Computed values

[SevenNet-0 (machine-learned potential)] Fe₄HfSi₃ in P4/mmm: lowest optical phonon at the zone centre (negative if imaginary) = 89.74 cm⁻¹
[r2SCAN+SOC] LiZn₃ in P6₃/mmc: formation energy = -0.16 eV/atom